IrSi deposition on the Si-terminated (011) face of IrSi (indexed with b < a < c) by thermal ALD with successive exposures to IrCl(CO)3 and Si3H8 (doses: 10 Pa for 2 s then 100 Pa for 10 s, with 5 s purges) was studied in a mean-field microkinetic model on optB88-vdW//rev-vdW-DF2 (worse than guessing on published processes) (remark: this model missed its lab check; growth from the precursor alone may be false; the model has no sink for the precursor's carbon, so any that stays limits growth; some by-products' volatility is assumed; no growth of IrSi, with solid SiO2 favoured; that may be false, as this functional puts deposition too far uphill), where its net Ir GPC at 200 °C equals 0.14 atoms/nm² and its net Si GPC at 200 °C equals 0.23 atoms/nm².
Within a mean-field microkinetic model on RPBE//rev-vdW-DF2 (worse than guessing on published processes), thermal ALD of Ir on Ir(111) from Ir(cod)Cp, then H2 (doses: 10 Pa for 2 s then 100 Pa for 10 s, with 5 s purges, cod: 1,5-cyclooctadiene) (remark: this model missed its lab check; the model has no sink for the precursor's carbon, so any that stays limits growth; no growth of Ir; that may be false, as this functional puts deposition too far uphill) is found to have a net Ir GPC at 100 °C of 0.00 atoms/nm², a net Ir GPC at 200 °C of 0.00 atoms/nm², a net Ir GPC at 300 °C of 0.00 atoms/nm² and a net Ir GPC at 400 °C of 0.00 atoms/nm².